Computed values

LAK gives Al3Au2Zn (P4/mmm) a calculated band gap of 0.00 eV.
BEEF-vdW predicts that MgLaPtAu intermetallic (R3m, rhombohedral) has a formation energy of -0.88 eV per atom.